{"formula": "monoclinic HfO2", "case": "Ba_Hf–Ta_Hf center, charge 0, spin 1/2, about C1 symmetry, nucleus: Hf with 7 O at 1.97 to 2.45 Å, 2.27 Å from the atom with the most spin", "xc": "PBEsol on HSE06 geometries", "remark": "this charge is never the stable one; the isotropic part lacks core polarization", "isotropic ¹⁷⁷Hf hyperfine coupling a [MHz]": -16.2, "axial ¹⁷⁷Hf hyperfine coupling b (A∥ = a + 2b) [MHz]": -0.38}